According to r2SCAN+rVV10, CdS in P6_3mc, No. 186 has an axial strain ε_a (%) at a volume strain of 1% of 0.34 and a linear strain along c (%) per 1% increase in volume of 0.33. According to r2SCAN+rVV10, SnGaBa2As in P2_1/m, No. 11 has an rms displacement u_rms of Sn along [100] at T = 298 K of 0.122 angstrom, an rms vibrational amplitude of Sn in the b direction at 298 K of 0.103 angstrom, a root-mean-square displacement of tin along the c axis at 298 K of 0.133 angstrom, an rms displacement u_rms of As along [100] at T = 298 K of 0.117 angstrom, an rms vibrational amplitude of As in the b direction at 298 K of 0.114 angstrom and a root-mean-square displacement of arsenic along the c axis at 298 K of 0.122 angstrom. At the r2SCAN+rVV10 level, CaAl4Te7 in Pmn21 shows a single-axis rms displacement u_rms (Ca, 0 K) of 0.064 angstrom, a single-axis rms displacement u_rms (Al, 0 K) of 0.055 angstrom and a single-axis rms displacement u_rms (Te, 0 K) of 0.043 angstrom. According to r2SCAN+U, NiInGaF6 in P312 has a high-frequency edge of the phonon DOS of 519 cm-1, a zone-center wavenumber ν_LO of the highest longitudinal mode of 513 cm-1, an arithmetic mean of the phonon frequencies of 259 cm-1, a first-moment Debye temperature of 496 K, a widest gap in the phonon density of states of 29 cm-1 and a phonon zero-point energy E_ZP of 48.1 meV per atom. According to DFT-r2SCAN, AgMnCrS4 in Imma has a formation energy per atom of -0.78 eV/atom. According to DFT-r2SCAN, PbSrSiO4 in P2_12_12_1, No. 19 has a hole Fröhlich coupling constant of 6.35 and an average LO phonon energy of 46 meV. At the DFT-r2SCAN level, Nb4B3C2 in Cmcm shows a single-axis rms displacement u_rms (Nb, 298 K) of 0.049 angstrom, a single-axis rms displacement u_rms (B, 298 K) of 0.060 angstrom and a single-axis rms displacement u_rms (C, 298 K) of 0.058 angstrom. According to r2SCAN+rVV10, CaCs6S4 in P6_3mc, No. 186 has an average vibrational frequency of the cesium atoms of 56 cm-1, an average vibrational frequency of the calcium atoms of 195 cm-1 and an average vibrational frequency of the sulfur atoms of 157 cm-1.